{"formula": "Ta3AlC", "sg": "Cmcm", "xc": "LDA", "remark": "doubtful: it includes the strain energy of another functional's geometry", "formation energy per atom [eV per atom]": -0.48}
{"formula": "Pb2ZnReO6", "sg": "I4/m", "xc": "PBEsol", "formation energy per atom [eV per atom]": -1.39}
{"formula": "SiGe5C4", "sg": "Cm", "xc": "PET-OMat-S (machine-learned potential)", "formation energy per atom [eV per atom]": 0.37}
{"formula": "triclinic Pb2NaLiBrCl5", "sg": "P1", "xc": "PET-OMat-S+D3(BJ) (machine-learned potential)", "formation energy per atom [eV per atom]": -1.63}
{"formula": "YHBrI", "sg": "R3m", "xc": "PET-OMat-S+D3(BJ) (machine-learned potential)", "formation energy per atom [eV per atom]": -1.65}
{"formula": "Sr2Sc2Ag2Te3Se3", "sg": "Amm2", "xc": "r2SCAN+rVV10", "remark": "doubtful: it includes the strain energy of another functional's geometry", "formation energy per atom [eV per atom]": -1.43}
{"formula": "Hf3Zr2SSe9", "sg": "Cm", "case": "sheet, 1 layer", "xc": "PET-OMat-S+D3(BJ) (machine-learned potential)", "formation energy per atom [eV per atom]": -1.27}
{"formula": "Sc4TeSe5", "sg": "C2", "xc": "PBEsol", "formation energy per atom [eV per atom]": -1.57}
{"formula": "Cs4CuAgAs2", "sg": "C2/m", "xc": "optB88-vdW", "remark": "doubtful: it includes the strain energy of another functional's geometry", "formation energy per atom [eV per atom]": -0.45}
{"formula": "MgAg2GeTe4", "sg": "I-42m", "xc": "r2SCAN", "formation energy per atom [eV per atom]": -0.32}
{"formula": "rhombohedral Ir4As4Te3Se", "sg": "R3", "xc": "PBEsol", "formation energy per atom [eV per atom]": -0.46}
{"formula": "Cd2ZnS3", "sg": "Pmn21", "xc": "r2SCAN+D4", "formation energy per atom [eV per atom]": -0.90}
{"formula": "cubic AlNiGe", "sg": "F-43m", "xc": "MACE-MPA-0 (machine-learned potential)", "formation energy per atom [eV per atom]": -0.42}
{"formula": "Zr4BTe4", "sg": "C2/m", "xc": "PBEsol", "formation energy per atom [eV per atom]": -0.95}
{"formula": "tetragonal SnVTi2", "sg": "P4/mmm", "xc": "r2SCAN", "remark": "doubtful: it includes the strain energy of another functional's geometry", "formation energy per atom [eV per atom]": -0.24}
{"formula": "hexagonal VZr2C", "sg": "P63/mmc", "xc": "r2SCAN", "formation energy per atom [eV per atom]": -0.31}
{"formula": "orthorhombic Zn2MoTi2Zr", "sg": "Cmmm", "xc": "AM05", "formation energy per atom [eV per atom]": -0.16}
{"formula": "trigonal PbI2", "sg": "P3m1", "xc": "PET-OMat-S (machine-learned potential)", "remark": "doubtful: it includes the strain energy of another functional's geometry", "formation energy per atom [eV per atom]": -0.79, "experimental value": "PbI2 (P-3m1): formation enthalpy = -175.48 kJ/mol, or -0.60624 eV/atom (298 K)"}
{"formula": "Ga4Al3InAs6Sb2", "sg": "Cm", "xc": "PBEsol+D3(BJ)", "remark": "doubtful: it includes the strain energy of another functional's geometry", "formation energy per atom [eV per atom]": -0.21}
{"formula": "tetragonal RhLa3Se2", "sg": "I4/mmm", "xc": "optB88-vdW", "remark": "doubtful: it includes the strain energy of another functional's geometry", "formation energy per atom [eV per atom]": -1.56}
{"formula": "TiTaNi2Si4", "sg": "Pmm2", "xc": "r2SCAN", "formation energy per atom [eV per atom]": -0.38}
{"formula": "orthorhombic BiSbS2I2", "sg": "Pmn21", "case": "atomically thin sheet, number of layers: 1", "xc": "PET-OMat-S+D3(BJ) (machine-learned potential)", "formation energy per atom [eV per atom]": -0.50}
{"formula": "trigonal CaBaLi2P2", "sg": "P-3m1", "xc": "r2SCAN", "formation energy per atom [eV per atom]": -1.15}
{"formula": "orthorhombic NiCo", "sg": "Pnma", "xc": "PBEsol", "formation energy per atom [eV per atom]": -0.01}